Relaxed structures from a DFT study of interstitial H at the Si core of the 30° Shockley partial in SiC (F-43m)

They can include metastable forms and reference structures, such as a clean host or a free molecule. Learned potentials proposed many of the starting structures, and made any amorphous part.

The defect in the dipole's cell (C288HSi288, charge -1), relaxed in r2SCAN:
577
Lattice="16.4965 -15.1155 0.7512 15.6266 15.1155 -0.6638 0 0 12.3218" pbc="T T T"
C 9.609 7.225 -0.268
Si 20.341 5.345 -0.169
C 20.321 7.226 -0.173
Si 11.404 7.853 -0.185
Si 22.091 7.859 -0.229
C 11.425 9.746 -0.162
C 16.854 2.197 -0.057
Si 13.274 2.824 -0.092
C 13.223 4.71 -0.142
C 18.572 4.715 -0.125
Si 15.004 5.337 -0.122
C 14.987 7.224 -0.131
Si 16.767 7.85 -0.128
C 16.771 9.737 -0.102
Si 13.219 10.37 -0.104
Si 18.547 10.362 -0.122
C 18.569 12.247 -0.07
Si 11.668 0.3 0.04
C 13.271 12.261 -0.032
Si 15.067 12.898 -0.015
C 9.974 -0.363 0.114
Si 9.988 -2.252 0.228
Si 20.637 -2.193 0.174
C 22.524 -5.34 0.319
C 24.328 -2.765 0.347
Si 8.252 -4.816 0.365
Si 24.317 -4.68 0.394
C 8.272 -2.995 0.36
C 6.462 -5.391 0.453
Si 4.705 -2.234 0.548
Si 26.147 -2.178 0.659
C 4.735 -0.337 0.658
Si 3.048 0.319 0.745
C 31.685 -0.322 0.846
Si 29.928 0.317 0.899
C 3.237 2.21 0.914
C 26.306 -0.286 0.958
Si 5.058 2.821 0.974
Si 26.522 2.892 1.136
C 5.098 4.713 1.058
C 26.544 4.766 1.169
Si 6.905 5.319 1.19
Si 8.709 7.873 1.245
C 7.368 -0.502 1.259
C 8.785 2.144 1.317
C 24.751 2.347 1.255
C 10.526 4.7 1.33
Si 22.993 5.388 1.285
C 22.982 7.257 1.295
Si 10.566 2.809 1.385
Si 21.27 2.849 1.4
C 15.903 4.71 1.426
C 21.233 4.733 1.365
Si 12.314 5.334 1.383
Si 17.678 5.339 1.415
C 12.305 7.224 1.368
C 17.657 7.224 1.407
Si 14.092 7.851 1.407
Si 19.432 7.85 1.378
C 14.106 9.741 1.436
C 19.43 9.732 1.399
Si 15.891 10.369 1.449
C 23.087 -0.311 1.504
Si 19.604 0.318 1.544
C 14.18 2.195 1.471
C 19.514 2.206 1.463
Si 15.953 2.824 1.471
C 15.934 12.259 1.512
Si 17.719 12.894 1.498
C 12.524 -0.325 1.618
C 17.844 -0.317 1.579
Si 9.001 0.269 1.57
Si 14.28 0.309 1.58
Si 24.726 0.526 1.592
C 14.403 -12.902 1.693
Si 16.184 -12.272 1.672
C 16.231 -10.382 1.731
Si 18.018 -9.754 1.742
Si 16.221 -4.718 1.736
C 16.171 -2.834 1.685
Si 12.609 -2.21 1.704
Si 17.944 -2.203 1.678
Si 12.689 -9.737 1.779
C 12.69 -7.856 1.796
C 18.032 -7.864 1.764
Si 14.465 -7.231 1.764
Si 19.821 -7.236 1.799
C 14.445 -5.347 1.751
C 19.811 -5.347 1.779
Si 10.887 -4.734 1.815
Si 21.601 -4.711 1.826
C 10.854 -2.852 1.779
C 21.558 -2.823 1.761
Si 7.358 -2.303 1.84
Si 23.337 -2.16 1.791
C 23.417 -7.889 1.92
Si 9.135 -7.248 1.896
C 9.123 -5.378 1.908
C 25.222 -5.333 1.972
Si 5.575 -4.763 2.008
C 5.589 -2.892 2.037
Si 27.025 -4.726 2.118
Si 5.797 0.274 2.114
C 27.068 -2.834 2.196
Si 28.882 -2.217 2.267
C 2.19 -0.326 2.278
Si 0.442 0.315 2.328
C 29.031 -0.322 2.418
Si 27.293 0.322 2.507
C 5.989 2.153 2.505
C 27.378 2.225 2.646
Si 25.659 5.384 2.731
Si 7.817 2.744 2.78
Si 23.889 2.945 2.824
C 7.814 4.661 2.766
C 23.875 4.801 2.814
Si 9.607 5.321 2.843
C 9.609 7.227 2.813
C 22.161 2.227 2.94
C 13.22 4.706 2.94
Si 20.341 5.352 2.912
C 14.988 7.223 2.95
C 20.322 7.233 2.907
Si 11.403 7.855 2.895
Si 22.093 7.868 2.851
C 11.42 9.751 2.919
Si 22.221 0.329 3.045
C 11.483 2.183 2.967
C 16.855 2.198 3.022
Si 13.267 2.818 2.991
Si 18.619 2.83 2.997
C 18.573 4.717 2.954
Si 15.003 5.335 2.959
Si 16.769 7.851 2.953
C 16.777 9.74 2.978
Si 13.214 10.372 2.979
Si 18.558 10.367 2.958
C 18.601 12.259 3.008
C 15.19 -0.321 3.125
C 20.482 -0.309 3.114
Si 11.585 0.302 3.132
Si 16.946 0.311 3.106
C 13.259 12.263 3.052
Si 15.055 12.897 3.067
C 17.06 -12.904 3.202
Si 18.856 -12.274 3.213
C 13.508 -2.84 3.243
C 18.852 -2.831 3.244
Si 15.27 -2.206 3.212
C 9.79 -0.343 3.215
Si 13.527 -12.267 3.253
C 13.567 -10.376 3.303
C 18.905 -10.384 3.283
Si 20.702 -9.762 3.338
Si 15.346 -9.749 3.281
C 15.354 -7.861 3.301
Si 11.801 -7.236 3.349
Si 17.136 -7.233 3.301
C 11.784 -5.357 3.34
C 17.119 -5.347 3.286
Si 13.552 -4.723 3.292
Si 18.903 -4.717 3.302
Si 9.944 -2.219 3.313
Si 20.632 -2.194 3.257
C 10.031 -7.865 3.409
C 20.721 -7.866 3.354
Si 22.518 -7.238 3.431
C 22.523 -5.332 3.396
C 24.33 -2.75 3.424
C 6.455 -5.372 3.534
Si 8.217 -4.735 3.452
Si 24.318 -4.675 3.474
C 8.179 -2.817 3.452
Si 4.767 -2.243 3.624
Si 26.175 -2.187 3.739
C 4.947 -0.349 3.715
Si 3.146 0.303 3.807
C 31.655 -0.323 3.931
Si 29.905 0.317 3.99
Si 24.771 0.526 3.957
C 3.261 2.197 3.988
Si 5.073 2.81 4.047
C 26.42 -0.318 4.051
C 5.104 4.707 4.13
Si 26.536 2.9 4.222
C 24.78 2.343 4.341
C 26.55 4.771 4.25
Si 6.907 5.318 4.265
Si 8.707 7.878 4.325
C 8.751 2.126 4.417
C 10.518 4.691 4.413
C 21.231 4.735 4.442
Si 22.991 5.391 4.372
C 12.303 7.221 4.447
C 22.981 7.259 4.374
C 14.183 2.194 4.55
C 19.509 2.207 4.541
Si 10.553 2.796 4.472
Si 21.265 2.851 4.482
C 15.904 4.71 4.507
Si 12.311 5.329 4.463
Si 17.678 5.338 4.496
C 17.657 7.223 4.488
Si 14.092 7.85 4.487
Si 19.431 7.849 4.46
C 14.107 9.74 4.514
C 19.428 9.729 4.484
Si 15.892 10.369 4.528
C 23.193 -0.271 4.59
Si 14.285 0.308 4.643
Si 19.588 0.318 4.638
Si 15.954 2.824 4.551
C 15.936 12.259 4.585
Si 17.722 12.895 4.569
C 12.532 -0.328 4.666
C 17.833 -0.318 4.663
C 14.395 -12.902 4.774
Si 16.179 -12.271 4.753
C 16.228 -10.381 4.812
Si 18.015 -9.751 4.823
C 18.031 -7.862 4.845
Si 14.465 -7.231 4.847
C 14.444 -5.347 4.834
Si 16.218 -4.719 4.818
C 10.855 -2.858 4.835
C 16.164 -2.835 4.765
C 21.57 -2.809 4.826
Si 12.61 -2.213 4.772
Si 17.933 -2.204 4.761
Si 8.929 0.262 4.822
Si 12.692 -9.735 4.861
C 12.691 -7.854 4.879
Si 19.821 -7.234 4.881
C 19.814 -5.342 4.86
Si 10.888 -4.738 4.882
Si 21.605 -4.702 4.908
Si 23.361 -2.139 4.894
C 23.418 -7.891 4.996
Si 9.135 -7.25 4.957
C 9.125 -5.382 4.954
C 25.216 -5.327 5.054
Si 5.572 -4.768 5.101
Si 7.336 -2.297 5.102
Si 27.019 -4.724 5.204
C 5.577 -2.901 5.15
C 27.054 -2.833 5.292
C 2.202 -0.324 5.322
Si 28.87 -2.21 5.357
Si 0.449 0.315 5.384
Si 5.72 0.291 5.368
C 29.006 -0.315 5.521
Si 27.247 0.334 5.61
C 5.956 2.177 5.603
C 7.34 -0.49 5.681
C 27.378 2.231 5.732
C 7.808 4.671 5.848
Si 25.655 5.388 5.812
Si 7.798 2.76 5.871
Si 23.894 2.908 5.894
C 23.879 4.783 5.889
Si 9.605 5.324 5.923
C 9.608 7.228 5.891
Si 22.091 7.86 5.933
C 11.5 2.185 6.045
C 22.155 2.238 6.008
C 13.223 4.71 6.02
C 18.571 4.715 6.035
Si 15.005 5.336 6.04
Si 20.341 5.346 5.995
C 14.987 7.223 6.03
C 20.321 7.227 5.989
Si 16.767 7.85 6.034
Si 11.404 7.855 5.975
C 11.424 9.748 5.997
Si 18.548 10.362 6.039
Si 22.253 0.357 6.089
C 16.853 2.197 6.104
Si 13.274 2.824 6.069
Si 18.62 2.83 6.08
C 16.771 9.737 6.059
Si 13.218 10.371 6.056
C 18.569 12.247 6.091
C 13.269 12.262 6.127
Si 15.065 12.898 6.144
C 15.173 -0.32 6.209
C 20.499 -0.307 6.173
Si 11.668 0.3 6.201
Si 16.938 0.309 6.19
C 17.063 -12.905 6.275
Si 13.526 -12.267 6.337
Si 18.859 -12.276 6.287
C 13.5 -2.836 6.325
C 18.839 -2.831 6.313
Si 15.267 -2.206 6.296
Si 20.618 -2.205 6.317
C 9.974 -0.363 6.275
C 13.567 -10.376 6.385
C 18.906 -10.386 6.358
Si 20.703 -9.767 6.414
Si 15.345 -9.75 6.362
C 15.354 -7.862 6.382
C 20.721 -7.872 6.433
Si 11.797 -7.231 6.43
Si 17.135 -7.235 6.382
C 11.776 -5.35 6.422
C 17.118 -5.349 6.365
Si 13.547 -4.72 6.374
Si 18.901 -4.718 6.383
Si 9.988 -2.252 6.389
C 10.023 -7.851 6.49
Si 22.518 -7.243 6.508
C 22.522 -5.347 6.471
Si 8.252 -4.816 6.527
C 8.273 -2.994 6.521
C 24.297 -2.747 6.532
C 6.462 -5.391 6.614
Si 24.307 -4.664 6.561
Si 4.705 -2.234 6.709
Si 26.125 -2.172 6.828
C 4.735 -0.337 6.819
Si 3.048 0.319 6.905
C 31.684 -0.322 7.006
C 26.306 -0.282 7.12
Si 29.927 0.316 7.059
C 3.237 2.21 7.075
Si 5.058 2.821 7.135
C 5.098 4.712 7.219
Si 26.522 2.896 7.297
C 26.547 4.769 7.329
C 7.368 -0.502 7.42
C 24.756 2.357 7.414
Si 6.904 5.321 7.351
Si 22.994 5.387 7.448
Si 8.707 7.877 7.404
C 8.785 2.145 7.478
Si 10.566 2.81 7.545
C 10.525 4.701 7.49
C 21.235 4.729 7.525
Si 12.314 5.334 7.543
C 12.304 7.225 7.528
C 22.983 7.257 7.456
Si 19.432 7.85 7.54
C 23.091 -0.27 7.607
C 14.181 2.195 7.633
C 19.516 2.208 7.62
Si 15.954 2.824 7.633
Si 21.277 2.839 7.568
C 15.904 4.71 7.588
Si 17.679 5.338 7.577
C 17.658 7.223 7.569
Si 14.092 7.852 7.568
C 14.106 9.742 7.595
C 19.43 9.731 7.561
Si 15.891 10.369 7.61
C 17.844 -0.318 7.739
Si 9.001 0.269 7.731
Si 14.282 0.308 7.742
Si 19.603 0.32 7.708
C 15.934 12.259 7.672
Si 17.719 12.894 7.658
Si 16.183 -12.273 7.833
C 21.501 -2.88 7.839
C 16.173 -2.834 7.847
Si 17.952 -2.205 7.847
C 12.525 -0.325 7.779
Si 24.724 0.537 7.753
C 14.402 -12.903 7.854
C 16.23 -10.384 7.892
Si 18.015 -9.756 7.903
Si 12.69 -9.736 7.94
C 18.027 -7.87 7.925
Si 14.465 -7.23 7.926
C 19.799 -5.363 7.939
C 14.445 -5.347 7.912
Si 16.221 -4.718 7.899
C 10.854 -2.852 7.941
Si 12.61 -2.21 7.866
C 12.691 -7.855 7.957
Si 19.815 -7.242 7.961
Si 10.887 -4.734 7.976
Si 21.583 -4.723 7.967
Si 7.358 -2.303 8.001
Si 23.253 -2.125 8.02
C 23.416 -7.888 8.08
Si 9.135 -7.247 8.057
C 9.124 -5.378 8.069
C 25.221 -5.333 8.13
Si 5.575 -4.764 8.169
C 5.589 -2.892 8.198
Si 27.023 -4.723 8.277
Si 5.797 0.274 8.275
C 27.07 -2.832 8.353
Si 28.88 -2.216 8.426
C 2.19 -0.326 8.439
Si 0.441 0.315 8.489
C 29.031 -0.321 8.578
Si 27.293 0.322 8.668
C 5.989 2.153 8.666
C 27.379 2.227 8.807
Si 7.817 2.745 8.941
C 7.813 4.663 8.928
Si 25.66 5.385 8.892
Si 23.884 2.943 8.985
C 23.877 4.802 8.975
Si 9.607 5.322 9.003
C 9.608 7.227 8.972
Si 22.094 7.867 9.012
C 11.483 2.183 9.128
C 22.167 2.213 9.102
C 13.22 4.706 9.1
C 18.574 4.716 9.116
Si 15.003 5.335 9.12
Si 20.345 5.347 9.073
C 14.987 7.223 9.11
C 20.323 7.231 9.069
Si 11.402 7.856 9.055
Si 16.769 7.851 9.114
C 16.777 9.74 9.139
C 11.421 9.75 9.078
Si 13.214 10.372 9.138
Si 18.558 10.367 9.119
Si 22.242 0.267 9.209
C 16.857 2.197 9.184
Si 13.267 2.819 9.152
Si 18.624 2.828 9.158
C 13.261 12.264 9.21
C 18.6 12.259 9.169
Si 15.056 12.897 9.227
H 22.409 -1.57 9.346
C 15.192 -0.32 9.287
C 20.468 -0.296 9.268
Si 11.586 0.302 9.293
Si 16.951 0.309 9.267
C 17.06 -12.905 9.362
Si 13.527 -12.266 9.414
Si 18.855 -12.275 9.374
C 18.905 -10.385 9.444
Si 15.346 -9.749 9.441
C 17.121 -5.346 9.447
C 13.511 -2.84 9.405
C 18.873 -2.827 9.405
Si 15.276 -2.207 9.375
Si 20.706 -2.181 9.397
C 9.79 -0.343 9.376
C 13.567 -10.375 9.464
Si 20.702 -9.762 9.499
C 15.354 -7.861 9.462
C 20.721 -7.868 9.515
Si 11.802 -7.235 9.51
Si 17.136 -7.232 9.461
C 11.786 -5.356 9.501
Si 13.553 -4.722 9.453
Si 18.907 -4.709 9.461
Si 9.944 -2.219 9.474
C 10.032 -7.864 9.57
Si 22.516 -7.234 9.59
C 22.52 -5.329 9.553
Si 8.217 -4.736 9.613
Si 24.324 -4.675 9.636
C 8.179 -2.817 9.613
C 24.373 -2.775 9.6
C 6.455 -5.373 9.695
Si 4.767 -2.243 9.785
Si 26.183 -2.196 9.903
C 4.947 -0.349 9.875
Si 3.146 0.304 9.968
C 31.656 -0.323 10.092
Si 29.905 0.317 10.15
Si 24.784 0.538 10.119
C 3.261 2.198 10.149
C 26.426 -0.318 10.212
Si 5.073 2.811 10.209
C 5.104 4.707 10.292
Si 26.539 2.905 10.382
C 26.553 4.775 10.412
Si 6.906 5.32 10.427
C 24.788 2.354 10.501
Si 22.992 5.389 10.532
C 22.982 7.258 10.536
Si 8.708 7.872 10.487
C 8.751 2.126 10.577
Si 10.553 2.796 10.633
Si 21.274 2.839 10.637
C 10.518 4.691 10.573
C 21.234 4.73 10.605
Si 12.311 5.329 10.624
C 12.302 7.221 10.608
C 17.657 7.223 10.649
Si 14.091 7.85 10.647
Si 19.431 7.848 10.621
C 19.427 9.729 10.644
C 14.183 2.194 10.71
C 19.513 2.207 10.705
Si 15.956 2.823 10.711
C 15.904 4.71 10.667
Si 17.679 5.337 10.656
C 14.106 9.74 10.674
Si 15.892 10.369 10.688
C 15.936 12.259 10.746
Si 17.722 12.896 10.73
C 12.532 -0.328 10.827
C 17.837 -0.318 10.827
C 23.242 -0.232 10.82
Si 14.286 0.308 10.803
Si 19.594 0.318 10.792
C 14.395 -12.902 10.935
Si 16.179 -12.27 10.914
C 16.174 -2.833 10.929
Si 12.611 -2.213 10.932
Si 17.953 -2.205 10.914
C 16.229 -10.38 10.973
Si 18.015 -9.75 10.983
Si 12.694 -9.732 11.022
C 12.693 -7.852 11.04
C 18.031 -7.862 11.005
Si 14.466 -7.229 11.007
Si 19.821 -7.233 11.04
C 14.446 -5.345 10.995
C 19.814 -5.345 11.02
Si 10.888 -4.737 11.043
Si 16.222 -4.717 10.978
C 10.855 -2.857 10.996
C 21.573 -2.83 11.022
Si 23.364 -2.129 11.023
Si 8.929 0.262 10.983
Si 9.135 -7.25 11.118
C 9.125 -5.382 11.115
Si 21.606 -4.706 11.071
C 23.416 -7.889 11.158
C 25.221 -5.34 11.216
Si 5.572 -4.769 11.262
C 5.576 -2.901 11.311
Si 7.336 -2.297 11.263
Si 27.023 -4.728 11.364
C 27.071 -2.836 11.453
Si 28.878 -2.211 11.518
C 2.202 -0.323 11.483
Si 0.449 0.315 11.545
Si 5.72 0.291 11.528
C 29.009 -0.315 11.683
C 7.34 -0.49 11.842
Si 27.25 0.334 11.766
C 5.956 2.177 11.765
C 27.379 2.231 11.893
Si 7.798 2.76 12.032
C 7.808 4.671 12.009
Si 25.655 5.388 11.972
Si 23.895 2.906 12.052
C 23.88 4.781 12.051
Si 9.605 5.322 12.085
C 11.5 2.185 12.206
C 22.157 2.236 12.181
Si 18.621 2.829 12.238
C 20.51 -0.304 12.339
Si 16.939 0.309 12.348
Si 22.269 0.355 12.278
C 17.063 -12.904 12.436
Si 18.859 -12.275 12.448
C 15.174 -0.319 12.37
Si 13.527 -12.267 12.498
C 13.568 -10.376 12.546
C 18.907 -10.385 12.519
Si 15.346 -9.749 12.523
C 15.356 -7.861 12.543
Si 17.137 -7.232 12.542
C 17.122 -5.346 12.527
Si 13.548 -4.72 12.534
Si 18.906 -4.715 12.541
C 13.5 -2.835 12.486
C 18.856 -2.829 12.486
Si 15.268 -2.205 12.454
Si 20.704 -9.766 12.576
C 20.722 -7.87 12.594
Si 11.797 -7.231 12.591
C 11.776 -5.35 12.583
C 10.023 -7.851 12.651
Si 22.519 -7.241 12.672
